DFT results

## In3Al2Sb5 (#44), (100) surface, 6.8 Å thick
r²SCAN results
electron affinity χ: 4.52 eV

## AuGaTe3 (#2), (010) surface, 6.4 Å thick
HSE06 results
electron affinity χ: 4.06 eV

## Cs2NaScH6 (#225), (110) surface, 12.5 Å thick
WC results
electron affinity χ: 2.39 eV

## InGeS3, Te(S) in a sheet, dopant: Te, 16.7%
WC results
remark: doubtful
electron affinity χ: 4.64 eV

## In3Al2P2As3 (#44), (100) surface, 8.2 Å thick
PBEsol results
electron affinity χ: 4.10 eV

## wolframite-type ScNbO4, (010) surface, 17.0 Å thick
LDA results
electron affinity χ: 3.58 eV

## Li5NBr2 (#71), (010) surface, 12.0 Å thick
r²SCAN results
electron affinity χ: 1.57 eV

## LaCoN3 (P-1), (100) surface, 8.1 Å film
PBEsol results
electron affinity χ: 2.55 eV

## SrCaNCl (#160), (11-20) surface, 7.5 Å thick
HSE06 results
electron affinity χ: 1.34 eV

## CoCl3 (#162), 2D sheet, 4 monolayers
r²SCAN results
electron affinity χ: 5.46 eV

## Ni2Se3S, 2D sheet
PBEsol results
electron affinity χ: 4.97 eV

## MoGaO3 (C2/c), (010) surface, 9.1 Å film
r²SCAN results
remark: not the ground state; doubtful: the cell's symmetry or starting geometry may have kept it from a lower structure
electron affinity χ: 4.41 eV

## FePb2C6N6 (#147), 2D sheet, number of layers: 1
r²SCAN results
electron affinity χ: 0.82 eV

## RaSr2F6 (#139), (100) surface, 6.3 Å thick
HSE12 results
electron affinity χ: 0.69 eV

## Pb4CdS5 (I4), (110) surface, 12.9 Å film
HISS results
electron affinity χ: 2.88 eV

## GaAl2P2Sb (#119), (100) surface, 4.0 Å thick
PBEsol results
electron affinity χ: 3.78 eV